DFT results

DFT (r2SCAN) gives CaCu5-type YCu₅ (remark: not checked against measurements) an electron-phonon coupling constant λ of 0.246, a transport electron-phonon coupling constant λ_tr (along a) of 0.243, a transport electron-phonon coupling constant λ_tr (along c) of 0.294 and a logarithmic average phonon energy ω_log of 14.2 meV.